DFT results

a parallel bilayer of InSe in AbbA BccB stacking, at +1% biaxial strain, sites lettered from the bottom, anions in capitals; rev-vdW-DF2 (remark: not checked against measurements); potential step (top vacuum minus bottom vacuum) -3.8 mV; interlayer shear mode of rigid layers 13.4 cm^-1; interlayer breathing frequency ωLB in the rigid-layer model 23.4 cm^-1; difference in mean electrostatic potential at the atomic sites (upper layer minus lower) -4.8 mV